First-principles data

Ag2In3 [P4/mbm]; DFT-LDA (remark: doubtful); D(E) averaged from about 0.2 eV below to about 0.2 eV above E_F 0.377 states/eV per atom
Ti3Ga [Pmmn], (100) surface, 4.6 Å film; HSE; D(E) averaged from about 0.2 eV below to about 0.2 eV above E_F 1.150 states/eV per atom